First-principles data

compound	system	method	remark	result
W(110) with 0.9 F/nm² on the terrace	etch step *W + *F → WF(g) (the W is an adatom, and takes F from the terrace), 1.13 nm² slab cell	r2SCAN+rVV10	not checked against measurements; a higher saddle may lie on the way; the open-shell product is less sure; the saddle may be that of another motion	maximum energy climb along the path through desorption, from any state to a later one 6.56 eV
bare anatase TiO2(101)	etch step *Ti + *OH + HF(g) → *Ti-F + H2O(g) (HF turning OH into H2O; once the site has reacted with 1 HF), 1.16 nm² cell	r2SCAN+rVV10	not checked against measurements; a better way to the gas may need less; the barrier may be largely the molecule's release from another site	maximum energy climb along the path through desorption, from any state to a later one 0.87 eV
hydroxylated monoclinic HfO2(-111) (2.3 terminal OH nm⁻², 2.3 bridging OH nm⁻²)	etch step *Hf + *OH + HF(g) → *Hf-F + H2O(g) (HF turning OH into H2O), 1.31 nm² slab cell	HSE06-D3(BJ)//r2SCAN+rVV10	not checked against measurements; a barrierless path may exist; a better way to the gas may need less; a higher saddle may lie on the way; a lower path may exist; the saddle covers only a later part of the step	maximum energy climb along the path through desorption, from any state to a later one 1.17 eV
outward diffusion of C at the Ru/Si-terminated CsCl-type RuSi(110) surface	areal density 1.4 C atoms/nm², from the strongest binding site no more than 2.15 Å below the surface to the strongest one on it	BEEF-vdW on rescaled rev-vdW-DF2 geometries	not checked against measurements	overall electronic energy barrier (w/o ZPVE) 0.21 eV
amorphous SiO2 with 4.1 OH groups per square nanometer	reaction O-H* + Sn(NMe2)4 → O-Sn(NMe2)3* + HNMe2 (first ligand exchange), in-plane supercell area 1.45 nm²	rev-vdW-DF2//r2SCAN+rVV10	r2SCAN+rVV10 missed its lab check on barriers; no saddle was found; one patch of a glass that a learned potential made; the barrier from the intact adsorbed state is unknown	overall barrier height, largest energy difference between any state and a later, higher one, counting desorption 0.41 eV
hydroxylated monoclinic ZrO2(-111), with 4.5 bridging OH per nm²	reaction O-H* + O-Zr(NEtMe)3* → (O)2Zr(NEtMe)2* + HNEtMe (later ligand exchange; following O-H* + Zr(NEtMe)4 → O-Zr(NEtMe)3* + HNEtMe; the grafted Zr is bonded to two O of the surface), 1.33 nm² cell	ωB97M-V//r2SCAN+rVV10	r2SCAN+rVV10 missed its lab check on barriers; other bonds change too	overall barrier height, largest energy difference between any state and a later, higher one, counting desorption 1.66 eV
outward diffusion of O at the Cu(110) surface	1.8 O atoms/nm², from its most stable site up to 2.15 Å deep to that on the surface	rev-vdW-DF2	-	overall electronic energy barrier (w/o ZPVE) 0.39 eV; ZPE correction to the activation energy -0.02 eV; ν0(300 °C) 6.5e+12 s⁻¹
Re(0001) with 1.0 Cl/nm² on the terrace	etch step *ReCl + *Cl → ReCl2(g) (the Re is an adatom, and takes Cl from the terrace), 1.05 nm² slab cell	RPBE//r2SCAN+rVV10	not checked against measurements; a higher saddle may lie on the way; the open-shell product is less sure	maximum energy climb along the path through desorption, from any state to a later one 4.79 eV
Si(100)-2×1 with the dangling bond of every dimer atom saturated by one Cl	etch step (*Si)2(*SiCl)Si• + CF3I(g) → (*Si)2(*SiCl)SiI + CF3(g) (the dangling bond taking I from CF3I), A_cell = 1.18 nm²	rev-vdW-DF2//r2SCAN+rVV10	r2SCAN+rVV10 missed its lab check on barriers; no saddle was found; semilocal DFT tends to lower or remove radicals' barriers	overall activation barrier including desorption (largest uphill energy difference from any state to a later one) 0.16 eV
O diffusion away from the bulk at the Al-terminated Al3Ta(110) surface	areal density 1.4 O atoms/nm², from the strongest binding site no more than 2.15 Å below the surface to the strongest one on it	rev-vdW-DF2	not checked against measurements	overall electronic energy barrier (w/o ZPVE) 0.61 eV; ZPE correction to the activation energy -0.02 eV; ν0(300 °C) 7e+12 s⁻¹
near-surface diffusion of atomic O into the Rh(111) slab	adsorbed oxygen at 10.6 atoms per nm² (6 per cell), only the most loosely bound atom leaving the adlayer, from its most favorable surface site to its most favorable site at most 2.15 Å below the surface	RPBE on rescaled rev-vdW-DF2 geometries	not checked against measurements; the saddle leads to a state with a displaced host atom	overall electronic energy barrier (w/o ZPVE) 2.06 eV
Co(0001) with 7.1 Cl/nm² on the terrace	etch step *CoCl + *Cl → CoCl2(g) (the Co is an adatom, and takes Cl from the terrace), 0.84 nm² slab cell	rev-vdW-DF2//r2SCAN+rVV10	not checked against measurements; the open-shell product is less sure	maximum energy climb along the path through desorption, from any state to a later one 2.11 eV